{"compound": "Sn7Ru3", "space_group": "Im-3m, cubic", "system": "In substituting for Sn (In_{Sn}) (4-fold site), In doping level: 3.57%", "method": "MS1", "remark": "doubtful: the cell isn't fully relaxed", "computed gap between filled and empty levels [eV]": 0.000}
{"compound": "V2CaO6", "space_group": "C2/m, monoclinic", "system": "Cr substituting for vanadium (Cr_{V}), Cr doping level: 8.33%", "method": "HISS", "computed gap between filled and empty levels [eV]": 4.211, "net spin moment of the cell [μB]": 1, "largest spin moment on one atom [μB]": 0.919}
{"compound": "Al5As2Sb3", "space_group": "Cm, monoclinic", "system": "Sn substituting for Sb (Sn_{Sb}) (site 2 of 2), site fraction 1/9", "method": "HSE", "computed gap between filled and empty levels [eV]": 0.000}
{"compound": "TaLaN2O", "space_group": "Pmc2_1, orthorhombic", "system": "C substituting for N (C_{N}) (4-fold site), site fraction 1/16", "method": "evGW0@r2SCAN", "computed gap between filled and empty levels [eV]": 0.747}
{"compound": "ZnHgSTe", "space_group": "P6_3mc, hexagonal", "system": "As substituting for Te (As_{Te}), site fraction 1/8", "method": "GGA-PBEsol", "computed gap between filled and empty levels [eV]": 0.000}
{"compound": "wurtzite-stannite ZnCu2SiSe4", "system": "Mn substituting for Si (Mn_{Si}), site fraction 1/4", "method": "DD-RSH-CAM", "computed gap between filled and empty levels [eV]": 0.000, "net spin moment of the cell [μB]": 3, "largest spin moment on one atom [μB]": 4.455}
{"compound": "TiZr2S6", "space_group": "P-3m1, trigonal", "system": "neutral S vacancy defect (Vac_{S}) (site 2 of 3), 36-site supercell", "method": "BEEF-vdW", "remark": "doubtful: the moment doesn't fit the electron count, so bands are partly filled on this k-mesh", "computed gap between filled and empty levels [eV]": 0.000}
{"compound": "AlB3P3As", "space_group": "Pm", "system": "Se substituting for As, 1 in 8", "method": "GGA-PBEsol", "computed gap between filled and empty levels [eV]": 0.000}
{"compound": "Hg3Zn2Te5", "space_group": "Cm", "system": "neutral Zn vacancy (site 1 of 2), 30-atom cell", "method": "LDA", "computed gap between filled and empty levels [eV]": 0.000}
{"compound": "ScSbTe", "space_group": "I4/mmm, tetragonal", "system": "Br substituting for Te (Br_{Te}), site fraction 1/10", "method": "HSE", "computed gap between filled and empty levels [eV]": 0.000}
{"compound": "BaAg2SiSe2Te2", "space_group": "Fmm2", "system": "Br substituting for Se, 1 in 8", "method": "LDA", "computed gap between filled and empty levels [eV]": 0.000}
{"compound": "In4P3As", "space_group": "Pmm2", "system": "Sb substituting for As, 1 in 4", "method": "GGA-PBEsol", "computed gap between filled and empty levels [eV]": 0.192}